When Sn6Mn6U (space group P6/mmm) is calculated with r2SCAN+rVV10, the formation enthalpy is -0.1 eV/atom. When GaAgI4 (space group Cmcm) is calculated with HSE, the computed smallest valence-to-conduction band separation at the same k-point is 2.62 eV. We ran r²SCAN on Bi2SrLi4 (space group R-3m) and found that its volume is 25 Å³/atom. When CsMnFeS3 (space group C2221) is calculated with r2SCAN+rVV10, the crystallographic density Dx is 3.69 g/cm³, the energy above the convex hull of competing phases is 24 meV atom⁻¹ and the cohesive energy is 4.14 eV/atom. We ran r²SCAN on Ru2TaGd (space group Fm-3m) and found that its highest magnetic moment on any atom is 7.02 Bohr magnetons, its μ0M is 1.17 T, its magnitude of the spin polarisation of the Fermi-level density of states is 19 % and its energy by which FM order is favored over the best competing order is 4 meV per magnetic atom. When Li10Be2O7 (space group P-1) is calculated with GGA-PBE, the computed smallest valence-to-conduction band separation at the same k-point is 5.17 eV. When ScHS2 (space group Cmc21) is calculated with HSE, the computed VBM–CBM gap is 2.2 eV. We ran r²SCAN on Au6Pt11Sr2 (space group R-3m) and found that its total magnetic moment per atom is 0.0 Bohr magnetons per atom. When PtCs2H6 (space group Fm-3m) is calculated with r²SCAN, the volume is 20 Å³/atom. We ran GGA-PBE on Pd3La4Sb8 (space group P-42m) and found that its crystallographic density Dx is 7.48 g/cm³, its energy above the convex hull of competing phases is 9 meV atom⁻¹, its cohesive energy is 4.19 eV/atom and its D(EF) is 0.56 per eV per atom. We ran r²SCAN on ordered K0.25Li0.75I (space group I-42m) and found that its crystallographic density Dx is 3.35 g/cm³, its energy above the convex hull of competing phases is 48 meV atom⁻¹ and its cohesive energy is 2.75 eV/atom. We ran r2SCAN+U on V2MnO5 (space group Cc) and found that its crystallographic density Dx is 4.68 g/cm³ and its energy above the convex hull of competing phases is 52 meV atom⁻¹.